tetragonal TiRhPtAu (I-4m2) | r²SCAN | interband ε_2 averaged over 800–2500 nm 32
tetragonal Rh4InGa3 (I4/mmm) | r²SCAN | interband ε_2 averaged over 800–2500 nm 19
monoclinic Ta2Rh4Zn3 (C2/m) | r²SCAN | interband ε_2 averaged over 800–2500 nm 30
Sc4Ni2GaGe4 (C2/m) | r²SCAN | interband ε_2 averaged over 800–2500 nm 29
Ca2CuAu6 (P-3m1) | r²SCAN | interband ε_2 averaged over 800–2500 nm 37
orthorhombic VMo2B4 (Immm) | r²SCAN | interband ε_2 averaged over 800–2500 nm 56
orthorhombic FeCo (Cmmm) | r²SCAN | interband ε_2 averaged over 800–2500 nm 17
monoclinic Pd8Ga2Al (C2/m) | r²SCAN | interband ε_2 averaged over 800–2500 nm 35